{"formula": "Si–O bond cleavage in Si(CH3)3-OCH2CH3 by H2O in the aqueous phase", "case": "direct mechanism in pure water, no adduct, 3 extra explicit H2O", "xc": "r2SCAN-D4/SMD//B3LYP-D4", "remark": "this method missed its lab check", "Gibbs energy barrier at 25 °C (largest rise from the reactants or any minimum reached first) [kJ/mol]": 133.3, "log10 of the Eyring rate per bond in s⁻¹ (25 °C, in pure water)": -10.6}
{"formula": "amorphous indium gallium zinc oxide with an atomic ratio of In:Ga:Zn = 3:1:2", "case": "O atom (bonded to 3 In and 1 Zn; 2.86 Å from the defect) at interstitial H (charge -1; as H on metal; nearest metals In at 1.8 Å, Ga at 2.2 Å, Zn at 2.3 Å, In at 3.1 Å and In at 3.3 Å)", "xc": "LAK on r2SCAN geometries", "remark": "such values missed their lab check; a learned potential made the glass; usually not the lowest form at this charge", "quadrupole coupling C_Q of ¹⁷O [MHz]": 2.16}